DFT results

Al6SbPAs4 (Cm) / HSE03 (remark: doubtful: it includes the strain energy of another functional's geometry) / energy of mixing from Al3PAs2 and Al3SbAs2 in the Imm2 structure 9.802 meV/atom